formula; system; theory; remark; infrared intensity (per cell, summed over both in-plane directions) [km/mol]
α-cristobalite SiO2(101) with 4.9 single silanols per nm²; "band of the rock of CH3 bonded to Si (the highest in wavenumber of 3 such; 3 modes per cell) at the reacting site before the step O-SiMe3* + [AlMe2(OiPr)]2 → O-Al2Me3(OiPr)2* + SiMe4 (earlier: SiMe3(NMe2) binds at O-H and loses NMe2 as HNMe2), 1.6 nm² cell"; DFT (PBEsol); "not checked against measurements; rough, from few k-points"; 350